First-principles data

Q: What does optB86b-vdW give for trigonal NbLiO<sub>3</sub>(11-20) (7.6 Å thin film)?
A: The electron affinity is 4.60 eV.
In experiments on NbLiO3 (R3c), the electron affinity is 1.5 eV.

Task: estimate the HSE06@PBE result for Al<sub>4</sub>PSb<sub>3</sub> (space group Pmm2).
Answer: calculated band gap 1.21 eV

Q: What does optB88-vdW give for a sheet of In4Ga2TeSe5 (space group Cm) (1 layer) (remark: doubtful)?
A: The ionization potential is 5.89 eV.

Task: estimate the PBE result for a Bi substitutional on Te (Bi<sub>Te</sub>) in PtSTe (space group P3m1) (1 out of 9).
Answer: substitution energy -0.02 eV

Task: estimate the PET-OMat-S (machine-learned potential) result for Ga<sub>4</sub>PAsSb<sub>2</sub>(010) (space group Cm) (4.1 Å thin film).
Answer: surface energy 0.39 J/m²

Q: What does PBE give for RhTi(11-20) (space group P-6m2) (8.6 Å thin film) (remark: doubtful: it includes the strain energy of another functional's geometry)?
A: The surface energy is 1.69 J/m².

Q: What does r²SCAN+rVV10 give for a sheet of SnGeS4 (space group P2/m) (2 layers)?
A: The electron affinity is 5.65 eV.

Task: estimate the optB86b-vdW result for LiAsSe<sub>2</sub>(110) (space group C2/m) (5.4 Å thin film).
Answer: electron affinity 4.82 eV